Simulation summary

According to r²SCAN, MgCd2Zn2O5 (R3m) has a calculated bandgap of 0.71 eV.

According to HSE06, V7Re (I4/mmm) has a cell volume per atom of 13.1 Å³/atom.